Calculated properties

H/Si(110) (H-capped everywhere but the reacting site), band of the rock of SiH2 bonded to Cl and Si (mixed with the motion of the slab's own bonds; Si-Cl stretch of Cl bonded to Si; one mode per cell) at the reacting site after the step SiH2Cl2(g) → SiH2Cl* + Cl* (at two bonded surface atoms (bare Si and bare Si)), slab model with a cell area of 1.3 nm² by r²SCAN+rVV10 (remark: the product may have lower forms) => harmonic vibrational wavenumber ν̃ 491 cm-1
amorphous SiO2 with 4.1 OH per nm², band of the Si-H stretch of SiH2 bonded to I and O (2 modes per cell) at the reacting site after the step O-H* + SiH2I2 → O-SiH2I* + HI, 1.5 nm² cell by DFT (PBEsol) (remark: such values missed their lab check in r2SCAN+rVV10; one small patch, and a learned potential made the glass; the product may have lower forms) => harmonic band position averaged over modes with intensities as weights 2190 cm-1